Simulation summary

Q: What does RPBE on rescaled r2SCAN geometries give for an added carbon atom in amorphous W₂C (one cell, lowest-energy site, 5 × W at 2.03, 2.07, 2.09, 2.12, 2.18 Å, zero-point energy not included) (remark: not checked against measurements; a learned potential made the glass)?
A: The ΔE_sol per atom at the most stable site, referenced to diamond is -0.35 eV.

Q: What does PBEsol on rescaled r2SCAN geometries give for an added oxygen atom in amorphous Ti₆₀Ni₄₀ (one cell, ground-state site, nearest neighbors Ti at 2.09, 2.09, 2.12, 2.13, 2.14 and 2.17 Å, without ZPE correction) (remark: not checked against measurements; a learned potential made the glass)?
A: The absorption energy per atom at the most stable site relative to triplet-state O₂ gas is -5.72 eV.